{"formula": "tetragonal YPtAu2", "sg": "No. 123", "xc": "TM", "average volume per atom [A^3/atom]": 18.6}
{"formula": "Sn2GeSi", "sg": "P-4m2", "case": "at 2 GPa", "xc": "MACE-MPA-0 (machine-learned potential)", "average volume per atom [A^3/atom]": 27.1}
{"formula": "orthorhombic Sc2HfN", "sg": "No. 71", "case": "-1.2% biaxial strain in the (001) plane", "xc": "HSE06", "average volume per atom [A^3/atom]": 17.9}
{"formula": "orthorhombic V2NbCN2", "sg": "No. 44", "xc": "r2SCAN", "average volume per atom [A^3/atom]": 10.3}
{"formula": "trigonal ordered Mg0.5Cd0.5S0.75Se0.25", "sg": "No. 156", "xc": "PBEsol", "average volume per atom [A^3/atom]": 24.5}
{"formula": "SrCaO2", "sg": "R-3m", "xc": "revTPSS", "average volume per atom [A^3/atom]": 15.6}
{"formula": "cubic MnCoTe", "sg": "No. 216", "case": "+1.5% uniaxial strain along [111]", "xc": "rMS-RPBEl", "average volume per atom [A^3/atom]": 16.6}
{"formula": "tetragonal GdYBi", "sg": "No. 139", "xc": "SevenNet-0 (machine-learned potential)", "average volume per atom [A^3/atom]": 30.3}
{"formula": "tetragonal ordered In0.8Ga0.2As0.8Sb0.2", "sg": "No. 119", "case": "-0.75% biaxial strain in the (001) plane", "xc": "PET-OMAD-S (machine-learned potential)", "average volume per atom [A^3/atom]": 28.1}
{"formula": "monoclinic In2GaPSb2", "sg": "No. 8", "xc": "PET-OMat-S (machine-learned potential)", "average volume per atom [A^3/atom]": 30.7}
{"formula": "tetragonal RbMgAgTe2", "sg": "No. 119", "xc": "SCAN", "average volume per atom [A^3/atom]": 31.7}
{"formula": "hexagonal ordered Mo2Sn0.5Ge0.5C", "sg": "No. 187", "xc": "optPBE-vdW", "average volume per atom [A^3/atom]": 14.3}